First-principles data

Within DFT (LDA), potassium-doped HfO2 in the polar Pca2_1 phase, K on 6.25% of cation sites with compensating V_O on 4.69% of O sites (zero pressure, one Hf30K2O61 SQS) (remark: not checked against measurements; the polar phase is strongly distorted) is found to have a lattice constant a of 5.158 Å, a lattice constant b of 4.993 Å and a lattice constant c of 5.053 Å.

Within DFT (PBEsol), layered hexagonal (held flat) BeO with Zn on 4.17% of the cation sites (stress-free, one quasi-random Be46Zn2O48 cell) (remark: not checked against measurements) is found to have a lattice constant a of 2.725 Å and a lattice constant c of 5.038 Å.

Zn0.67Mg0.33O:Sr (16.7 cat%), layered hexagonal structure with the layers fixed flat (zero pressure, one Zn24Mg16Sr8O48 SQS) was studied in DFT (r2SCAN) (remark: not checked against measurements), where its lattice constant a equals 3.581 Å and its lattice constant c equals 4.514 Å.

Within DFT (PBEsol), wurtzite ZnO with Na on 8.33% of the cation sites and compensating vacancies on 4.17% of the O sites (stress-free, one quasi-random Zn44Na4O46 cell) (remark: not checked against measurements) is found to have a lattice constant a of 3.263 Å and a lattice constant c of 5.256 Å.

Within DFT (LDA), In/Y co-doped rocksalt AlN with 16.7% In and 16.7% Y on the cation sites (zero pressure, one Al32In8Y8N48 SQS) (remark: not checked against measurements) is found to have a lattice constant a of 4.308 Å.

cubic zinc blende Al0.67Sc0.33N with As replacing 4.17% of the anions (zero pressure, one Al32Sc16N46As2 SQS) was studied in DFT (PBEsol) (remark: not checked against measurements), where its lattice constant a equals 4.581 Å.

B3-type ZnO with cation-site occupancies of 25% Li and 25% Al (zero pressure, one Zn24Li12Al12O48 SQS) was studied in r²SCAN+rVV10 (remark: not checked against measurements), where its lattice constant a equals 4.430 Å.

Within DFT (LDA), rutile TiO2 with 1 Ti replaced by W and 2 O by N in a supercell of 16 formula units (most stable configuration found, relaxed to zero stress, Fmm2, undistorted rutile cell axes a ≤ b) (remark: not checked against measurements) is found to have a lattice constant a of 4.567 Å, a lattice constant b of 4.567 Å, a lattice constant c of 2.928 Å, a volume per formula unit of 30.54 Å³ and a largest deviation of a cell angle from 90° of 0.2 degrees.

Within r²SCAN+rVV10, Pca2₁ Hf0.5Zr0.5O2:C (3.12% anion-site substitution, 3.12% of O sites vacant for charge compensation) (zero pressure, one Hf16Zr16C2O60 SQS) (remark: not checked against measurements) is found to have a lattice constant a of 5.224 Å, a lattice constant b of 5.066 Å and a lattice constant c of 5.086 Å.

Within DFT (LDA), layered hexagonal (held flat) GaN with Be on 25% of the cation sites and Sn on 25% of the cation sites (stress-free, one quasi-random Ga24Be12Sn12N48 cell) (remark: not checked against measurements) is found to have a lattice constant a of 3.250 Å and a lattice constant c of 4.838 Å.

Within r²SCAN+rVV10, wurtzite-type ZnO with sodium substituted on 25% and boron on 25% of the cation sites (zero pressure, one Zn24Na12B12O48 SQS) (remark: not checked against measurements) is found to have a lattice constant a of 3.176 Å and a lattice constant c of 5.121 Å.

Within DFT (PBEsol), a (111) superlattice of perovskite BaTiO3 and BaSnO3 (1 and 1 cation planes in turn, stress-free, space group Fm-3m, pseudocubic axes a ≤ b ≤ c) (remark: not checked against measurements) is found to have a lattice constant a of 4.045 Å, a lattice constant b of 4.045 Å, a lattice constant c of 4.045 Å, a volume per formula unit of 66.18 Å³ and a mean bond angle at the anions that join octahedra of 180.0 degrees.

layered hexagonal (held flat) ZnO with S on 2.08% of the anion sites (no applied stress or strain, modeled with a Zn48O47S cell) was studied in r²SCAN+rVV10 (remark: not checked against measurements), where its lattice constant a equals 3.422 Å and its lattice constant c equals 4.480 Å.

perovskite (CaTiO3)_8 containing 6 Ca-site Sr and 6 Ti-site Hf (single SQS, zero stress, space group P1, pseudocubic axes with a ≤ b ≤ c) was studied in DFT (LDA) (remark: not checked against measurements), where its lattice constant a equals 3.959 Å, its lattice constant b equals 3.968 Å, its lattice constant c equals 3.998 Å and its volume per formula unit equals 62.81 Å³.

Within r²SCAN+rVV10, B3-type GaN with cation-site occupancies of 4.17% Li and 8.33% Hf (zero pressure, one Ga42Hf4Li2N48 SQS) (remark: not checked against measurements) is found to have a lattice constant a of 4.531 Å.

AlN (F-43m) was studied in RPBE, where its lattice constant a equals 4.426 Å. In experiments on it, a = 4.38 Å (zincblende).

zinc blende GaN with Zn on 16.7% of the cation sites and Sn on 16.7% of the cation sites (stress-free, one quasi-random Ga32Zn8Sn8N48 cell) was studied in DFT (PBEsol) (remark: not checked against measurements), where its lattice constant a equals 4.584 Å.